Compound; Symmetry; Case; Functional; Remark; Result
AgCu₃Al₂; P3m1; neutral silver-site vacancy, 54-atom cell, from the pure elements; DFT (LDA); doubtful: it includes the strain energy of another functional's geometry; ΔE_f 1.08 eV
Ba₂Co₃O₅; Immm; -; PET-OMat-S (machine-learned potential); -; Debye temperature from elastic constants 367.1 K
CaCu₄Al₈; C2/m; lead-for-aluminum substitution (14-fold site), 1 in 16; DFT-HSE06; -; D(E) averaged from about 0.4 eV below to about 0.4 eV above E_F 0.213 states/eV per atom
ScOI; -; Br substituting for I (2-fold site) in a sheet, 25% Br; HSE12; doubtful; E_vac − E_VBM 6.64 eV
BaIrGa2; P63/mmc; neutral H interstitial, 32-atom cell, from the pure elements; optB88-vdW; doubtful: it includes the strain energy of another functional's geometry; ΔE_f -0.45 eV
Sr₈Ca; I4/mmm; -; DFT-r2SCAN; -; heat of formation 0.01 eV per atom
CaY2Zn2; P4/mbm; -; DFT-HSE06; -; calculated bandgap 0.00 eV
CsAgTeCl6; P312; -; DFT-PBEsol; -; frequency of the lowest Γ-point optical mode (negative values denote imaginary frequencies) 18.45 cm-1